Crystal & Symmetry & Case & experimental value & Method & Remark & Result \\
\hline
Hf4ZnGaN2 & P-6m2 & +1% strain applied along the [11-20] axis & - & r²SCAN & - & electronic DOS in a window of about ±0.2 eV centered on the Fermi energy 0.291 states/eV per atom; strain energy 1.180 meV per atom; uniaxial normal stress (compression negative) 2.522 GPa \\
MoRh & P4/mmm & biaxially strained by -2.4% in the (001) plane, cell otherwise fixed & unstrained MoRh (phase not stated): band gap 0 eV (a metal, no gap) & PBEsol+SOC & - & calculated electronic band gap 0.00 eV \\
La2MnRu3As4 & P-4m2 & - & - & r²SCAN & - & electronic DOS in a window of about ±0.2 eV centered on the Fermi energy 0.629 states/eV per atom; degree of spin polarisation around EF 1.72 %; largest atomic spin magnetic moment 3.836 μ_B \\
AlB2-type MoB2 & - & - & a = 3.06, c = 3.12 Å (C32), density 7.78 g/cm³ (hexagonal, theoretical density) & r²SCAN & - & a-axis length 3.020 Å; c 3.325 Å; ρ 7.433 g cm⁻³; mean distance to the closest neighbouring atom 1.966 Å \\
PdSe2F2 & P-1 & - & - & M06-HF & - & calculated electronic band gap 5.44 eV \\
Sn6GeSi5 & P3m1 & +1.5% isotropic strain within the (11-20) plane & - & GFN1-xTB (tight binding) & - & volume 28.0 Å³ per atom \\
HfZr3Co4 & Pmmm & - & - & GGA-PBEsol & - & volume 15.3 Å³ per atom \\
CrSCl & Pmmn & +0.5% isotropic strain within the (001) plane & - & HSE & doubtful & calculated electronic band gap 1.73 eV \\